Compound  Space group  Functional  Result
Sr2PtAg  P4/mmm  r2SCAN meta-GGA  electric field gradient V$_{zz}$ at Sr 0.37 ×10²¹ V/m²; EFG asymmetry parameter η at the Sr site 0.00; unsigned quadrupole coupling constant (QCC) of Sr 2.71 MHz; max. NQR freq. (Sr) 0.452 MHz; electric field gradient V$_{zz}$ at Ag 1.36 ×10²¹ V/m²; EFG asymmetry parameter η at the Ag site 0.00
K4HgSb2  R-3m  r²SCAN+rVV10  electric field gradient V$_{zz}$ at Sb 24.6 ×10²¹ V/m²; EFG asymmetry parameter η at the Sb site 0.00; unsigned quadrupole coupling constant (QCC) of Sb 323 MHz; max. NQR freq. (Sb) 96.8 MHz
Ba$_{2}$Ca$_{2}$Bi$_{2}$S  I4/mmm, #139  r²SCAN+rVV10  electric field gradient V$_{zz}$ at S 1.65 ×10²¹ V/m²; EFG asymmetry parameter η at the S site 0.00; unsigned quadrupole coupling constant (QCC) of S 2.77 MHz; max. NQR freq. (S) 1.39 MHz
Sc2Co2Si2C  C2/m  r2SCAN meta-GGA  electric field gradient V$_{zz}$ at Sc -0.83 ×10²¹ V/m²; EFG asymmetry parameter η at the Sc site 0.75; unsigned quadrupole coupling constant (QCC) of Sc 4.40 MHz; max. NQR freq. (Sc) 0.885 MHz; electric field gradient V$_{zz}$ at Co 2.57 ×10²¹ V/m²; EFG asymmetry parameter η at the Co site 0.15
Ba$_{5}$Rh$_{2}$Zn$_{5}$  C2/m, #12  r2SCAN meta-GGA  electric field gradient V$_{zz}$ at Rh 4.28 ×10²¹ V/m²; EFG asymmetry parameter η at the Rh site 0.00
La2Ru3RhSi4  P-4m2  r2SCAN meta-GGA  electric field gradient V$_{zz}$ at La -16.2 ×10²¹ V/m²; EFG asymmetry parameter η at the La site 0.07; unsigned quadrupole coupling constant (QCC) of La 80.6 MHz; max. NQR freq. (La) 17.3 MHz; electric field gradient V$_{zz}$ at Rh 0.76 ×10²¹ V/m²; EFG asymmetry parameter η at the Rh site 0.00
CaZnTi$_{2}$O$_{6}$  C2/c, #15  r2SCAN meta-GGA  electric field gradient V$_{zz}$ at Ca 3.58 ×10²¹ V/m²; EFG asymmetry parameter η at the Ca site 0.44; unsigned quadrupole coupling constant (QCC) of Ca 3.54 MHz; max. NQR freq. (Ca) 0.743 MHz; electric field gradient V$_{zz}$ at Zn -6.11 ×10²¹ V/m²; EFG asymmetry parameter η at the Zn site 0.03
VPt$_{9}$Ga$_{2}$  P4/mmm, #123  r2SCAN meta-GGA  electric field gradient V$_{zz}$ at V -2.76 ×10²¹ V/m²; EFG asymmetry parameter η at the V site 0.00; unsigned quadrupole coupling constant (QCC) of V 3.48 MHz; max. NQR freq. (V) 0.745 MHz; electric field gradient V$_{zz}$ at Ga 0.34 ×10²¹ V/m²; EFG asymmetry parameter η at the Ga site 0.00